First-principles data

baddeleyite-type HfO2, substitutional lanthanum on the hafnium site next to substitutional lanthanum on the hafnium site (La_Hf–La_Hf), charge -1, spin 1/2, about C1 symmetry, nucleus: Hf with 7 O at 2.05 to 2.24 Å, 2.15 Å from the atom with the most spin; DD-PBE0 on HSE06 geometries (remark: this charge is never the stable one; the isotropic part lacks core polarization); isotropic hyperfine coupling constant of ¹⁷⁷Hf -18.0 MHz; dipolar ¹⁷⁷Hf hyperfine coupling constant T (A∥ = a_iso + 2T) -0.64 MHz